DFT results

Q: What does DFT-r2SCAN give for Ag₄MgO₆ in R3̄m?
A: The slope of E_g versus pressure is -22.9 meV/GPa, the calculated band-gap deformation potential dE_g/d ln V is 1.43 eV, the calculated rate of change of the minimum vertical gap with the natural logarithm of volume is 1.41 eV and the inverse volume compressibility is 62.4 GPa.